Task: estimate the DFT-PBEsol result for orthorhombic CrNi2B3 (Amm2).
Answer: volume per atom 8.0 Å^3/atom

Q: What does DFT-PBEsol give for triclinic Hf2ZrGe3N8 (P1) (remark: doubtful)?
A: The harmonic mean of the directional hole effective masses is 2.534 m₀.

Task: estimate the DFT-PBEsol result for monoclinic LaYTaNbO8 (P2) (under biaxial strain of +1.5% in the (001) plane).
Answer: harmonic mean of the directional hole effective masses 1.808 m₀, strain energy E_s 3.869 meV atom⁻¹ and half-trace of the in-plane stress tensor (compression negative) 3.414 GPa

Task: estimate the DFT-PBEsol result for rhombohedral SnZnSSe (R3m).
Answer: computed bandgap 0.47 eV